LiFeO2 [C2/m] was studied in PBEsol+DMFT, where its maximum PM-phase persistent d-shell moment equals 4.711 μ_B and its largest instantaneous d-electron local moment equals 4.737 μ_B.
Within r2SCAN, YPt2Al3 [P6/mmm] (remark: without LO-TO splitting) is found to have a highest-frequency Γ mode without LO–TO splitting of 467 cm^-1.
Within PBEsol, tetragonal YCuOS [P4/nmm, no. 129] is found to have a Debye characteristic temperature from elastic data of 385.1 K.
Within r2SCAN, tetragonal Ba3BeN2Se [P4/mmm, no. 123] (remark: without LO-TO splitting) is found to have a highest-frequency Γ mode without LO–TO splitting of 1134 cm^-1.
Within MACE-MPA-0 (machine-learned potential), orthorhombic PbCd2S3 [Imm2, no. 44] is found to have a wavenumber of the lowest-lying optical phonon at the Brillouin zone centre (negative if imaginary) of 25.62 cm^-1.
rhombohedral SrBi2HfO6 [R3, no. 146] was studied in HSE06, where its wavenumber of the lowest-lying optical phonon at the Brillouin zone centre (negative if imaginary) equals 73.54 cm^-1.
monoclinic ScAgSe2 [C2/m, no. 12] was studied in HSE06, where its calculated bandgap equals 2.04 eV.
Within vdW-DF3-opt1, trigonal WReS3Se [P3m1, no. 156] is found to have a formation energy from the elements of -0.64 eV/atom.